RbLiUCl5 [C2/c]; r2SCAN+U; formation energy -2.20 eV/atom
O9 P3 Rh1 [P-1, triclinic]; r²SCAN; formation energy -2.01 eV/atom
In1 Li2 Mg1 [Fm-3m, cubic]; r²SCAN; formation energy -0.27 eV/atom
Ag1 Sr1 Zn2 [R3m, rhombohedral]; r²SCAN; formation energy -0.22 eV/atom
B1 Hf3 In1 [Pm-3m, cubic]; r²SCAN; formation energy -0.45 eV/atom
Na2 O7 Ra1 U2 [I4/mmm, tetragonal]; r2SCAN+U; formation energy -3.12 eV/atom
Br2 Cl4 Rb2 V1 [I4/mmm, tetragonal]; r2SCAN+U+rVV10; formation energy -1.66 eV/atom
Ca3Al2N4 [C2/m]; r²SCAN; formation energy -1.31 eV/atom